Calculated properties

With PBEsol, we obtain for Hf3Zr3PtLi (R3) a volume of 19.7 Å3/atom.